Calculated properties

## Li3Fe2HP4O14 (P-1, No. 2)
r2SCAN+U results
number of electrons in occupied 2p states per O atom: 5.1
centroid of the occupied O 2p PDOS (E_VBM = 0): -4.35 eV

## Na3Ca4(PO4)3(TeO3) (P63, No. 173)
r²SCAN results
mean Bader atomic volume of sodium: 8.5 Å³
mean Bader atomic volume of calcium: 12.0 Å³
mean Bader atomic volume of phosphorus: 2.8 Å³
mean Bader atomic volume of tellurium: 19.0 Å³
mean Bader atomic volume of oxygen: 16.1 Å³

## cubic perovskite BaPaO3
r²SCAN results
maximum sphere-projected spin moment: 0.73 μB

## CrTa2O5N (P21)
r2SCAN+U results
shear modulus μ: 113 GPa
E-modulus: 291 GPa
lateral contraction ratio ν: 0.29
volumetric mass density: 8.33 g/cm^3
bulk modulus of elasticity: 225 GPa
elastic anisotropy (universal index): 1.3

## Ba4GaIr2O10 (Cmc21)
r²SCAN results
me*: 21.00 m_0

## ScNi2Ga3 (P6/mmm)
r²SCAN results
absorptive part of the interband relative permittivity at 3 eV: 17
absorptive part of the interband relative permittivity at 5 eV: 11

## LiTlZn2O4 (I-42m, No. 121)
HSE06 results
computed lowest direct bandgap: 1.84 eV
computed band gap with SOC: 1.85 eV
computed direct gap Eg,dir with spin-orbit coupling included: 1.85 eV

## Na2PbThSe4 (P2/m, No. 10)
r2SCAN with spin–orbit coupling results
valence-band spin splitting: 0.00 meV
valence-band spin-splitting coefficient α: 0.00 eV Å
conduction-electron spin splitting: 0.00 meV
SOC-induced spin-splitting parameter α (conduction band): 0.00 eV Å

## BiIn2SnTe4 (P2/m, No. 10)
r2SCAN+rVV10 results
absorptive part of the interband relative permittivity at 0.5 eV: 27
absorptive part of the interband relative permittivity at 0.75 eV: 19
absorptive part of the interband relative permittivity at 1 eV: 30
absorptive part of the interband relative permittivity at 1.25 eV: 48
absorptive part of the interband relative permittivity at 1.5 eV: 48
absorptive part of the interband relative permittivity at 2 eV: 36

## La4As3F (Cmmm, No. 65)
r2SCAN+rVV10 results
atomic volume: 27.0 Å3/atom

## C13H9NO4 (P-1, No. 2)
HSE06 results
computed band-gap energy: 1.59 eV

## KHg2VBr8 (P-1, No. 2)
r2SCAN+rVV10 results
atomic volume: 30.6 Å3/atom

## Cu2P3O9 (C2/m, No. 12)
r2SCAN+U results
number of electrons in occupied 3d states per Cu atom: 9.5
centroid of the occupied Cu 3d PDOS (EF = 0): -2.99 eV
number of electrons in occupied 3p states per P atom: 1.0
centroid of the occupied P 3p PDOS (EF = 0): -7.69 eV
number of electrons in occupied 2p states per O atom: 4.8
centroid of the occupied O 2p PDOS (EF = 0): -5.48 eV

## Hf3PdAl3Ge2 (P-62m, No. 189)
r²SCAN results
D(EF): 0.48 per eV per atom

## LaMg2Ge2 (I4/mmm, No. 139)
r²SCAN results
reflectance (λ = 450 nm): 48 %
reflectance (λ = 550 nm): 53 %
reflectance (λ = 633 nm): 53 %
reflectance (λ = 650 nm): 53 %

## Ag4AuF (P4/mmm)
r²SCAN results
B0: 111 GPa